DFT results

Formula; Symmetry; Case; observed; Functional; Remark; Result
CaLa2O2F4; I4/mmm, No. 139; -; -; r²SCAN+rVV10; -; "density 5.18 g/cm³; energy above competing phases 17 meV/atom; cohesive energy 6.43 eV/atom"
DyY3S6; P21/m; -; -; HSE06; 4f levels left out; calculated band gap 1.52 eV
YRh5(21-31) surface; P6/mmm, No. 191; -; -; r²SCAN; -; work function 4.40 eV
pyrite-type IrTe2(100) surface; -; -; -; r²SCAN+rVV10; -; surface energy 0.63 J/m2
Al10Si2O19; Pm, No. 6; -; -; HSE06; -; calculated band gap 5.79 eV
KHf2N3; I4/mmm; -; -; PBEsol; -; formation energy -1.45 eV/atom
hcp Fe; P63/mmc; (10-13) surface; Fe (phase not stated): mean surface energy 2.1 J/m² (generally measured just below melting point); r²SCAN; perhaps lowered by a distortion; surface energy 1.72 J/m2
TiO2; C2/m, No. 12; -; "TiO2 (phase not stated): cohesive energy 1913 kJ/mol (standard enthalpy of atomisation at 298 K); TiO2 (rutile, P42/mnm): density 4.26 g/cm³ (white pigment)"; r²SCAN; -; "density 3.72 g/cm³; energy above competing phases 26 meV/atom; cohesive energy 6.76 eV/atom"
BiGeBO5; P31, No. 144; -; -; r²SCAN; -; formation energy -1.89 eV/atom
LiSr2CuAs2(011) surface; Pmmn, No. 59; -; -; r²SCAN+rVV10; -; surface energy 0.89 J/m2
Ni2GeAs; P-6m2, No. 187; slab: large; -; RPBE; −0.66 eV on another face; adsorption energy of H less that of O by RPBE -0.97 eV
CsTa8Ga2Sb4(001) surface; P4/mmm, No. 123; -; -; r²SCAN; -; adsorption energy of whole H2 in r2SCAN -0.09 eV